First-principles data

formula & theory & remark & theoretical Tauc gap [eV] & refractive index at 633 nm \\
\hline
a-Si–Sr–O (31.7 at.% Si, 2.4 at.% Sr and 65.9 at.% O) & r2SCAN with HSE06's shift & a learned potential made the glass & 7.27 & 1.482 \\
a-Zr–Hf–Al–O (19.6 at.% Zr, 11.2 at.% Hf, 3 at.% Al and 66.2 at.% O) & r2SCAN with HSE06's shift & a learned potential made the glass & 5.27 & 2.113 \\
a-Si–Mg–O–N (36.1 at.% Si, 5.9 at.% Mg, 18 at.% O and 40 at.% N) & r2SCAN with HSE06's shift & a learned potential made the glass & 4.77 & 1.882 \\
a-Zr–Y–O–N (24.6 at.% Zr, 13.9 at.% Y, 44.3 at.% O and 17.2 at.% N) & r2SCAN with HSE06's shift & a learned potential made the glass & 3.39 & 2.320 \\